| crystal | symmetry | case | method | remark | result |
|---|---|---|---|---|---|
| HfZrO4 | Pc | W on Hf's site next to a vacancy of Zr, polar orthorhombic phase, Hf and Zr in alternate (001) planes, charge -1, spin 1/2, about C1 symmetry, nucleus: Zr with 7 O at 2.04 to 2.31 Å, 3.22 Å from the atom with the most spin | DD-PBE0 on HSE06 geometries | this charge is never the stable one; the isotropic part lacks core polarization | axial ⁹¹Zr hyperfine coupling b (A∥ = a + 2b) -0.15 MHz |
| amorphous In-Ga-Zn oxide (In:Ga:Zn = 3:2:1) | - | In atom (bonded to 6 O at 2.10 to 2.26 Å), defect-free, quenched sample 7 | HSE06 on r²SCAN geometries | such values missed their lab check, which had only other elements; a learned potential made the glass | quadrupole coupling C_Q of ¹¹⁵In 174 MHz |
| β-Ga2O3 | - | V_{Ga}-N_{O}, with the Ga site 4-coordinated by O (⟨d⟩ = 1.84 Å) and the O site 3-coordinated by Ga (⟨d⟩ = 1.87 Å), net spin moment 1 μ_B at q = +1, 2 μ_B at q = 0, q = +1 metastable | HSE | it has rearranged away from the named sites; the same atoms are lower as another defect; one charge is never the lowest (negative U); such values missed their lab check | relaxation energy (charge +1, from the geometry of charge 0) 2.28 eV |
| RuAl(110) with 1.0 Cl per nm² on its terrace | - | etch step *Ru + *Cl → RuCl(g) (the Ru is an adatom, and takes Cl from the terrace), 1.00 nm² cell | RPBE//r²SCAN+rVV10 | not checked against measurements; its electronic state is in doubt; r2SCAN+rVV10's magnetism here may be an artefact; the open-shell product is less sure | overall barrier (largest rise from any state to a later one, desorption included) 4.65 eV |
| zincblende GaP | F-43m | S_{P}-O_{P}, charge +1, spin 1/2, about Cs symmetry, nucleus: P with 4 Ga at 2.36 to 2.37 Å, 9.81 Å from the atom with the most spin | HSE | this charge is never the stable one; the isotropic part lacks core polarization | isotropic ³¹P hyperfine coupling a 6.44 MHz; axial ³¹P hyperfine coupling b (A∥ = a + 2b) 1.15 MHz |
| monoclinic HfO2 | P21/c | interstitial Ni, net spin 1 μB at charge -1 and 0 μB at charge -2 | HISS | one charge is never the lowest (negative U); a lower electronic state was found; one vibration describes it poorly; the host also self-traps holes; such values missed their lab check | emission width at 0 K (hole capture at charge -2) 0.45 eV |
| the reaction Rh(acac)(cod)* → Rh(acac)* + cod* on Rh(100) | - | acac: acetylacetonate, cod: 1,5-cyclooctadiene | rev-vdW-DF2 | this method missed its lab check; only an estimate, as no saddle converged | activation barrier from the adsorbed reactant 1.93 eV; energy of the transition state relative to the gas-phase reactant -1.34 eV |
| TS1 structure on the aqueous-phase pathway for In–N scission of InF2(H2O)-NHIn(OH)2(H2O) (a molecular model of InN) by the HF2⁻ anion | - | 3 further explicit waters, etchant at 1 mol/L, a path on which the metal first binds the new group; at this point: In-F forms and In-O breaks | ωB97M-V/SMD//B3LYP-D4 | - | In-N Wiberg bond order (bond to the leaving group) 0.45; intrinsic atomic orbital charge on the central In 1.58 e; intrinsic atomic orbital charge on the leaving N -1.01 e; In-F Wiberg bond order (forming bond) 0.17 |
| tetragonal BaTiO3 | P4mm | Ag on Ti's site | r²SCAN with HSE06 band edges | the perfect host is probably unstable at 0 K; such peaks were too low in GaN | emission peak if radiative (hole capture at charge -3) 1.20 eV |
| Si | Fd-3m | W_Si at the 90° Shockley partial, Burgers vector 1/6⟨112⟩, line along ⟨110⟩, glide plane (111), core structure: glide set, with the double-period reconstruction, one defect per 15.4 Å of line | r²SCAN | - | distance from W to its nearest atom (in the bulk, charge 0) 2.44 Å; Löwdin charge of W (in the bulk, charge 0) 0.45 e; Hirshfeld moment of W (in the bulk, charge 0) 1.46 μB; relaxation volume (in the bulk, charge 0) 6.2 Å³ |
| β-Si3N4 | - | Ti_{Si}-B_{Si}, charge 0, spin 1/2, about Cs symmetry, nucleus: Si with 4 N at 1.73 to 1.74 Å, 3.36 Å from the atom with the most spin, mean of 2 alike | PBEsol on HSE06 geometries | - | net spin on the atom (in its Voronoi cell) 0.001 electrons |
| cubic Y2O3 | Ia-3 | V_{Y}-N_{O}, charge +4, C1 symmetry, local vibrational mode: the 6th highest of 6, mostly of atoms other than the defect's N | r²SCAN | its lab check passed, but had no case like this | harmonic wavenumber 711 cm-1; harmonic wavenumber (¹⁵N in place of ¹⁴N at the defect's N) 709 cm-1 |
| SiO2 (amorphous, surface OH: 4.1 nm⁻²) | - | band of the Si-O stretch of OH bonded to Si (mixed with the bend of OH bonded to Si; motion of the slab's own bonds; the higher in wavenumber of 2 such; one mode per cell) at the reacting site after the step O-H* + O-SiMe2(NMe2)* → (O)2SiMe2* + HNMe2 (earlier: SiMe2(NMe2)2 binds at O-H and loses NMe2 as HNMe2), slab model with a cell area of 1.5 nm² | rev-vdW-DF2 | such values missed their lab check in r2SCAN+rVV10; one small patch, and a learned potential made the glass; the product may have lower forms | harmonic wavenumber 1037 cm-1 |
| Ru(0001), with a quarter layer of O in hcp hollows (2×2) | - | band of the antisymmetric Ru-O stretch of O bonded to four Ru (the higher in wavenumber of 2 such; one mode per cell) at the reacting site after the step RuCp2 → Ru(C5H5)* + C5H5*, slab model with a cell area of 1.0 nm² | GGA-PBEsol | not checked against measurements; the product may have lower forms | infrared intensity (per cell, field normal to the surface) 0.2 km/mol |
| Ti impurity at the bcc W Σ5 (310)[001] symmetric tilt GB | - | substituted for W, areal solute concentration 6.3 atoms/nm² | r²SCAN | the solute's site lies off the boundary plane | shortest Ti-W distance 2.56 Å; shortest Ti-Ti distance 3.17 Å; Bader charge of the Ti solute 1.18 e; expansion normal to the boundary, relative to the clean one -0.04 Å |
| SiCl3F* dissociation to SiCl2F* and Cl* on NiSi(010) with mixed Ni/Si termination (indexed with b < a < c) | - | - | rev-vdW-DF2 | this method missed its lab check | activation barrier from the adsorbed reactant 0.60 eV; energy of the transition state relative to the gas-phase reactant 0.22 eV |